According to HSE06-D3(BJ)//r²SCAN+rVV10, the reaction O-SiH3* + Me2NNH2 → O-SiH2(NHNMe2)* + H2 (co-reactant's ligand exchange; following O-H* + SiH3(NiPr2) → O-SiH3* + HNiPr2; the grafted Si is bonded to one O of the surface) on (101) face of α-cristobalite (SiO2) bearing 4.9 single silanols (≡Si–OH) per square nanometre (periodic cell with a 1.63 nm² cross section) has a theoretical E_gap (thin slab, incl. surface states, before reaction) of 7.51 eV, a highest occupied level of the slab relative to the vacuum level before the reaction of -8.86 eV, a pre-reaction slab LUMO (vs. vacuum) of -1.35 eV, a theoretical electronic gap of the thin slab model with its surface states in the TS structure of 5.71 eV, a theoretical E_LUMO − E_HOMO of the thin slab after the step (surface states counted, any volatile product removed) of 5.39 eV and a highest occupied level of the slab relative to the vacuum level after the reaction and removal of any gaseous product of -6.53 eV.